Computed values

With r2SCAN+rVV10, we obtain for alpha-germanium selenide a density of 5.32 g/cm³, an energy above competing phases of 29 meV/atom and a cohesive energy of 3.59 eV/atom. Measurements on it find a density of 5.529 g/cm³ (orthorhombic) and a cohesive energy of 642 kJ/mol (heats of formation).
Calculations on gadolinium neptunium oxide (GdNpO4) (P4/mmm, no. 123) with r²SCAN yield an elongation of the equilibrium shape of 1.01, a flatness of the equilibrium shape of 1, a share of the equilibrium shape on its main form of face of 100 %, a mean surface energy of the equilibrium shape of 0.82 J/m², a formation energy of a 5 nm particle of -3.463 eV per atom and a sphericity of the equilibrium shape of 0.85.